Simulation summary

At the HSEsol level, BiTeI [P3m1] (remark: of the electrons alone, at long wavelengths) shows a refractive index of 3.25 and a birefringence of 0.791.
At the r²SCANh level, hexagonal GaS (remark: of the electrons alone, at long wavelengths) shows a refractive index of 2.31 and a birefringence of 0.389. As measured, it has a refractive index of 2.715 (at 633 nm).
At the HSE level, LiIO3 [P63] (on the r2SCAN structure) (remark: on the structure from r²SCAN, of the electrons alone, at long wavelengths) shows a refractive index of 1.81 and a birefringence of 0.134. As measured, LiIO3 (P63) has a refractive index of 1.86 (single crystal) and a size of the birefringence of 0.15 (α, single crystal, approximate, no - ne).
At the HSE level, wurtzite CdS [P63mc] (based on the r²SCAN-rVV10 crystal structure) (remark: on the structure from r²SCAN+rVV10, of the electrons alone, at long wavelengths) shows a refractive index of 2.26 and a birefringence of 0.0143. Measurements on it find a refractive index of 2.506 (greenockite, at 589 nm, anisotropic crystal) and a size of the birefringence of 0.023 (hexagonal, at 589 nm).
According to PBE0, fersmite (Nb2CaO6) (remark: of the electrons alone, at long wavelengths) has a refractive index of 2.01 and a birefringence of 0.103. In experiments on Nb2CaO6 (Pbcn), the refractive index is 2.18 (fersmite, single crystal, greatest principal value).
According to r²SCAN+rVV10 with independent particles and G0W0's gap, BiSbTeSe2 [R3m] (based on the r²SCAN-rVV10 crystal structure) (remark: at long wavelengths) has a refractive index of 4.71 and a birefringence of 0.368.
According to r²SCAN+rVV10 with independent particles and HSE06's gap, at 589 nm, rock-salt SrS [Fm-3m] (on the r2SCAN+rVV10 structure) has a refractive index of 2.15 and a birefringence of 0.000. Experimentally, it has a refractive index of 2.107 (B1, at 589 nm).
According to r²SCAN, alpha-Sb2Te3 (at the r2SCAN+D4 geometry) (remark: of the electrons alone, at long wavelengths) has a refractive index of 6.00 and a birefringence of 1.69. When it is measured, the refractive index is 9 (trigonal).
According to PBE0, orthorhombic I [Cmce] (remark: of the electrons alone, at long wavelengths) has a refractive index of 2.37 and a birefringence of 1.46. As measured, I (Cmce) has a refractive index of 3.34 (at 1800 nm).
At the HSE level, orthorhombic VCuLiO4 (structure optimized with r2SCAN+U) (remark: on the structure from r²SCAN+U, of the electrons alone, at long wavelengths) shows a refractive index of 2.05 and a birefringence of 0.212.
At the LDA level, X2 phase Y2SiO5 (remark: of the electrons alone, at long wavelengths) shows a refractive index of 1.90 and a birefringence of 0.0323. When it is measured, the refractive index is 1.8 (monoclinic C, single crystal).
According to HSE, rock-salt KF (with r2SCAN cell and atomic positions) (remark: on the structure from r²SCAN, of the electrons alone, at long wavelengths) has a refractive index of 1.37 and a birefringence of 0.000. Experimentally, it has a refractive index of 1.362 (rock-salt, at 589 nm, natural crystals).